{"compound": "polar o-phase (Pca21) Hf0.5Zr0.5O2(001) with RuAl(110) top and bottom contacts shorted together", "system": "8 cation planes thick, ordered alloy, CsCl-type RuAl strained to fit the film, abrupt single-domain model, polarization counted from cubic fluorite, with 1/2 O added for each outermost cation at its top interface, polarized away from the top interface, planes counted from the interface that the polarization points away from", "method": "r2SCAN+rVV10", "remark": "not checked against measurements", "out-of-plane polar off-centering of cations relative to anions in cation plane 7 [Å]": 0.30}
{"compound": "(Sc, P)-codoped t-Hf0.5Zr0.5O2 (P42/nmc) with dopants on 9.38% and 9.38% of cation sites, respectively", "system": "no applied stress, one SQS realization with cell contents Hf13Zr13Sc3P3O64", "method": "r2SCAN+rVV10", "remark": "not checked against measurements; the tetragonal cell is distorted, and is tetragonal only on average", "min(apc, bpc, cpc) [Å]": 5.027, "median of the three pseudocubic lattice parameters [Å]": 5.108, "long-axis lattice parameter of the pseudocubic cell [Å]": 5.170}